r²SCAN+rVV10 predicts that a full inhibitor layer of trimethoxy(phenyl)silane (bound by SiPh(OMe)3 → SiC9H13O3* + ½ H2) on clean (110) facet of W (A = 1.48 nm², θ = 1.3 molecules nm⁻²) (remark: a molecule has in effect broken) has an average Si-W distance in the surface bonds of 2.82 Å, an average C-W distance in the surface bonds of 2.33 Å, an average O-W distance in the surface bonds of 2.22 Å, a mean qB of the largest adsorbed fragment of each molecule of -2.10 e and a change in surface dipole moment per simulation cell from the uninhibited surface (positive when its positive end faces outward) of 1.57 e Å.